compound	symmetry	case	method	remark	result
amorphous Ga-Zn oxide (Ga:Zn = 1:1)	-	H atom (of a hydroxyl; nearest O at 0.977 and 2.00 Å; its O has Zn at 2.05 Å (which has 4 O), Zn at 2.05 Å (4 O), Ga at 2.19 Å (5 O)) at interstitial H (charge +1; as a hydroxyl; nearest metals Zn at 2.4 Å, Zn at 2.4 Å, Zn at 2.5 Å, Ga at 2.6 Å and Ga at 2.7 Å)	r²SCAN	such values missed their lab check, which had only other elements; a learned potential made the glass; includes a lasting rearrangement of the glass	C_Q(²H) 0.258 MHz; EFG tensor asymmetry 0.07
α-tin monoxide	-	Er atom occupying a Sn lattice site, best-case growth conditions for incorporation, μ_Er = -5.68 eV and μ_Sn = 0 eV with the elemental standard states as zero	r2SCAN+rVV10 with HSE06 band edges	an unsure finite-size correction; the guest's 4f shell is frozen; not checked against measurements	E_f(q = +1, E_F = E_VBM) 1.78 eV; defect formation energy with E_F halfway between the VBM and CBM 1.91 eV
4H-silicon carbide	P63mc, No. 186	interstitial Au, M_tot = 1 μ_B at q = +2, M_tot = 0 μ_B at q = +1, metastable state at q = +1	HSE	from an extrapolated curve; such barriers missed their lab check, and real ones can be far lower	classical hole trapping barrier from configuration-coordinate potential energy curves, defect charge +1 before capture 0.02 eV
(40-41) twin in WC-type TaN	-	-	RPBE	not checked against measurements; a lower structure may exist	separation energy 2.80 J/m2
PtAl	P213	free-standing 1.13 nm thick (111) film, 16 atomic layers, unlike faces with the top one Pt-terminated and cut 0.87 Å above the next Al layer, 300 K, current along [1-21]	r²SCAN	not checked against measurements	ballistic conductance per unit width at E − E_F = -0.2 eV 3.55 G₀/nm; ballistic conductance per unit width at E − E_F = -0.1 eV 3.15 G₀/nm; ballistic conductance per unit width at E − E_F = +0.1 eV 3.65 G₀/nm; ballistic conductance per unit width at E − E_F = +0.2 eV 3.08 G₀/nm
the aqueous cleavage of the Ga-O bond of [Ga(OH)3-OSi(OH)3]⁻ (a cluster model of a silicate of Ga) by H3PO4	-	3 further explicit waters, etchant at 1 mol/L, a path on which the metal first binds the new group	ωB97M-V/C-PCM//B3LYP-D4	this method missed its lab check; the change with temperature is unreliable; the metal has fewer neighbors than in many solids, so may react far more easily than its film; the metal may hold too few waters; ωB97M-V's barriers on metals are below measured ones; forms with a further bridge, which can be much lower, were left out	log10 of the pseudo-first-order Eyring rate constant per bond in s⁻¹ at 80 °C and 1 mol/L etchant 5.5; log10 of the pseudo-first-order Eyring rate constant per bond in s⁻¹ at 160 °C and 1 mol/L etchant 6.8
monoclinic zirconia	P21/c, No. 14	interstitial F, M_tot = 1 μ_B at q = 0, M_tot = 0 μ_B at q = -1, metastable state at q = 0	r²SCAN	the host also self-traps holes; from an extrapolated curve; such barriers missed their lab check, and real ones can be far lower	classical hole trapping barrier from configuration-coordinate potential energy curves, defect charge -1 before capture 0.08 eV; Marcus-theory energy barrier to hole capture, initial charge -1 0.10 eV
hydroxylated α-Al2O3(0001) with a bridging OH density of 15.3 nm⁻²	-	band of the Hf-O stretch of O bonded to two Al and Hf (mixed with the skeletal bend at Al bonded to six O; Al-O stretch of O bonded to two Al and Hf; one mode per cell) at the reacting site before the step O-HfCl3* + H2O → O-HfCl2(OH)* + HCl (earlier: HfCl4 binds at O-H and loses Cl as HCl), lateral cell size 1.4 nm²	GGA-PBEsol	-	mean length of the bonds involved in the stretch 1.979 Å
Cu	Fm-3m	open step along [11-2] on the (111) surface, unreconstructed, one layer high, from the vicinal (132) surface with terraces 5.0 Å wide	r2SCAN+rVV10 on rescaled PBEsol geometries	this method missed its lab check	ledge formation energy per edge repeat unit 652 meV; ledge energy per unit length 149.0 meV/Å
H⁻ + CF3S⁺ (rearranged) ion-pair channel of gas-phase CF3SH under electron impact	-	parent molecule: trifluoromethanethiol	CCSD(T)//ωB97X-D3(BJ)	not checked against measurements	thermochemical threshold at 0 K 12.60 eV
the gas-phase ion-pair formation e⁻ + AlMe2(OSiH3) → AlMe2⁺ + SiH3O⁻ + e⁻	-	-	PBE0-D3(BJ)//ωB97X-D3(BJ)	not checked against measurements	thermochemical threshold at 0 K 8.77 eV
amorphous ternary oxide containing gallium and zinc in a mole ratio of 2 to 1	-	Zn atom (neighbours O at 1.87, 1.91, 2.08 and 2.10 Å; nearest metal Ga at 2.68 Å; 2.24 Å from the defect) at interstitial H (charge +1; as a hydroxyl; nearest metals Zn at 2.2 Å, Zn at 2.4 Å, Zn at 2.5 Å, Ga at 2.7 Å and Zn at 2.9 Å)	r²SCAN	not checked against measurements; a learned potential made the glass; without the cell's charged background, about 0.2 eV higher per unit of positive charge; with the core hole its sign may differ	initial-state chemical shift of the Zn 1s binding energy from its mean in the defect-free film 0.67 eV; initial-state chemical shift of the Zn 1s XPS binding energy from the same atom's defect-free value 0.69 eV
subsurface interstitial O under the Si-terminated MnP-type RhSi(011) surface	-	axes b < a < c, 1.3 O atoms/nm², most stable site up to 2.15 Å deep	r2SCAN+rVV10 on rescaled rev-vdW-DF2 geometries	the same calculation in rev-vdW-DF2 missed its lab check on pure metals	absorption energy (O referenced to gas-phase H2O − H2, negative = exothermic) 2.02 eV; energy difference ΔE with respect to O at the surface adsorption site 1.89 eV
HNEtMe adsorbed on α-cristobalite SiO2(101) with 2.4 OSiMe3 and 2.4 OH per nm²	-	coverage 0.61 × 10¹⁴ cm⁻², molecular state	ωB97M-V//r2SCAN+rVV10	not checked against measurements; distant slab atoms move, so it may depend on the cell's size; one of several forms of this termination	E_ad (negative values indicate attraction to the surface) -0.71 eV
*C2H5 → *C2H4 + *H on t-WSi2(112) (tetragonal phase, Si-terminated)	-	-	RPBE//rev-vdW-DF2	-	energy barrier for the surface reaction from the adsorbed initial state 1.94 eV
bare (-111) surface of monoclinic HfO2	-	P atom (bonded to 3 H, and to Hf of the surface) of intact adsorbed PH3, surface coverage 0.76 nm⁻²	PBEsol ΔSCF on r2SCAN+rVV10 geometries	not checked against measurements	P 2p3/2 binding energy shift relative to P bonded to 3 H in gas-phase PH3 -0.46 eV